F-terminated m-ZrO2(-111) (18.0 F nm⁻²), reaction Zr(CF3COO)3* + F* + CF3COOH(g) → Zr(CF3COO)4* + HF(g) at a top Zr atom (originally bonded to 6 F; already out on the surface, 6.4 Å from its lattice site), in a rebuilt form of the surface, 1.33 nm² cell / rev-vdW-DF2//r²SCAN+rVV10 (remark: not checked against measurements; crowded by its periodic images; includes a rearrangement of the surface; the surface has many rebuilt forms, and lower ones may exist; the surface is metastable, as it has a lower form) / reaction energy for uptake of the ligand -0.29 eV